Crystal	Symmetry	Case	Functional	Remark	Result
organosilicate glass (SiCOH) with one methyl group to each Si (modelled as Si22C22O33H66)	-	one CH4 molecule, at one cell's lowest site, centred 2.48 Å from the nearest atom of the undisturbed glass, closest contact H to H 2.23 Å	rev-vdW-DF2 on r2SCAN+rVV10 geometries	not checked against measurements; the glass is a bond-switching model	solution energy (from the free gas, negative if bound) -0.18 eV
interstitial Ca in amorphous Si3N4	-	charge +2, Fermi level at mid-gap, mean over cells' lowest sites	r2SCAN+rVV10 on r2SCAN geometries	not checked against measurements; a learned potential made the glass; the guest binds to a flaw of the glass in some cells	solution energy (against bulk Ca) -1.63 eV; solution energy (against a free Ca atom) -3.86 eV
interstitial Sr in amorphous Si3N4	-	charge +2, Fermi level at mid-gap, mean over cells' lowest sites	HSE06 on r2SCAN geometries	not checked against measurements; a learned potential made the glass; the guest binds to a flaw of the glass in some cells	solution energy (against a free Sr atom) -2.93 eV
an extra Cu atom in amorphous WSi2	-	relaxed from the largest voids, mean over sites	RPBE on r2SCAN geometries	not checked against measurements; a learned potential made the glass	solution energy (against bulk Cu) 0.04 eV
N1 Zr1	Fm-3m	Co incorporated on the N sublattice	RPBE on r2SCAN geometries	not checked against measurements	solution energy (against bulk Co and N2) 4.47 eV
Al3 Sc1	Pm-3m	phosphorus trapped by the aluminum vacancy, P next to 4 Sc and 8 Al, including the vacancy's formation, P taken from P2 gas, removed Al referred to the pure element	PBEsol on rescaled r2SCAN geometries	not checked against measurements	solution energy (without zero-point energy) -0.95 eV; solution energy (with zero-point energy from r2SCAN) -0.94 eV
an extra Pb atom in organosilicate glass (SiCOH) with two methyl groups to three Si	-	charge +2, Fermi level at mid-gap, mean over cells' lowest sites	r2SCAN+rVV10 on r2SCAN geometries	not checked against measurements; the glass is a bond-switching model	solution energy (against bulk Pb) 2.90 eV; solution energy (against a free Pb atom) -0.20 eV
C1 W2	P-31m	Co interstitial	PBEsol on r2SCAN geometries	not checked against measurements	solution energy (against bulk Co) 2.41 eV
Al1 C1 Ta2	P63/mmc	Co incorporated on the Ta sublattice	optB86b-vdW on r2SCAN geometries	not checked against measurements	solution energy (against bulk Co and bulk Ta) 2.14 eV
C1 Ta1	Fm-3m	nitrogen trapped by the tantalum vacancy, N next to 5 Ta, host C displaced off the lattice sites, including the vacancy's formation, N taken from N2 gas, removed Ta referred to the pure element	r²SCAN	not checked against measurements	solution energy (without zero-point energy) 4.60 eV; solution energy (with zero-point energy) 4.61 eV
C1 W1	P-6m2	Si incorporated on the W sublattice, rich limits set by the pure elements or spontaneous vacancies, ignoring other compounds	RPBE on r2SCAN geometries	not checked against measurements	solution energy (W-rich, Si from bulk Si) 4.19 eV; solution energy (C-rich, Si from bulk Si) 3.79 eV
N1 W1	Pm-3m	Ag interstitial	r²SCAN	not checked against measurements; it pushes an atom of W off its site	solution energy (against bulk Ag) 5.14 eV
amorphous SiBCN with 8% H (modelled as Si28B24N54C8H10)	-	one Ar atom, at one cell's lowest site, centred 2.57 Å from the nearest atom of the undisturbed glass, closest contact Ar to H 2.59 Å	rev-vdW-DF2 on r2SCAN+rVV10 geometries	not checked against measurements; the glass is a bond-switching model	solution energy (from the free gas, negative if bound) -0.08 eV
amorphous SiO2 network	-	one Cl2 molecule, at one cell's lowest site, centred 3 Å from the nearest atom of the undisturbed glass, closest contact Cl to O 2.80 Å	r2SCAN+rVV10	not checked against measurements; a learned potential made the glass	solution energy (from the free gas, negative if bound) -0.45 eV; zero-point correction to the solution energy 0.03 eV
N1 Ti1	Fm-3m	Ru interstitial	RPBE on r2SCAN geometries	not checked against measurements	solution energy (against bulk Ru) 8.94 eV
C1 Ti1	Fm-3m	Mg interstitial	optB86b-vdW on r2SCAN geometries	not checked against measurements; it pushes an atom of C off its site	solution energy (against bulk Mg) 7.29 eV
Hf1 N1	Fm-3m	Ni interstitial	optB86b-vdW on r2SCAN geometries	not checked against measurements; it pushes an atom of N off its site	solution energy (against bulk Ni) 6.23 eV
amorphous Si40C44H60 (SiC:H, [H] = 42 at.%)	-	one Kr atom, at one cell's lowest site, centred 2.82 Å from the nearest atom of the undisturbed glass, closest contact Kr to H 2.84 Å	PBE0-D3(BJ) on r2SCAN+rVV10 geometries	not checked against measurements; the glass is a bond-switching model	solution energy (from the free gas, negative if bound) -0.36 eV
an extra Sb atom in organosilicate glass (SiCOH) with CH2 as a quarter of its bridges	-	charge +3, Fermi level at mid-gap, mean over cells' lowest sites	r²SCAN	not checked against measurements; the glass is a bond-switching model	solution energy (against bulk Sb) 9.56 eV; solution energy (against a free Sb atom) 7.02 eV
Si2 Ti1	Fddd	Nb incorporated on the Si sublattice	PBEsol on r2SCAN geometries	not checked against measurements	solution energy (against bulk Nb and bulk Si) 1.73 eV
interstitial Ru in amorphous La2O3	-	charge +2, Fermi level at mid-gap, mean over cells' lowest sites	HSE06 on r2SCAN geometries	not checked against measurements; a learned potential made the glass; the glass settled further in some cells; this method may prefer other sites	solution energy (against a free Ru atom) -4.85 eV
CuAl2	I4/mcm	Li on Al's site, rich limits set by the pure elements or spontaneous vacancies, ignoring other compounds	RPBE on r2SCAN geometries	not checked against measurements	solution energy (Cu-rich, Li from bulk Li) -0.15 eV; solution energy (Al-rich, Li from bulk Li) 0.08 eV
Al1 Ni1	Pm-3m	Ga incorporated on the Ni sublattice	r²SCAN	not checked against measurements	solution energy (against bulk Ga and bulk Ni) 1.82 eV
interstitial W in amorphous Zr41Si11N48	-	relaxed from the largest voids, mean over sites	r²SCAN	not checked against measurements; a learned potential made the glass	solution energy (against bulk W) 1.75 eV